Computed values

PBEsol+DMFT predicts that Ta2Mn3Al [Cmmm, orthorhombic] (-2.4% biaxial strain in the (001) plane) has a largest persistent d-electron local moment in the paramagnet of 0.566 Bohr magnetons, a maximum short-time (τ = 0) d-shell moment of 1.904 Bohr magnetons and a quasiparticle mass enhancement of 1.569.
PBEsol+DMFT gives TiNi4Pt [F-43m, cubic] (at 10 GPa) a largest persistent d-electron local moment in the paramagnet of 0.132 Bohr magnetons, a maximum short-time (τ = 0) d-shell moment of 1.604 Bohr magnetons and a quasiparticle mass enhancement of 1.499.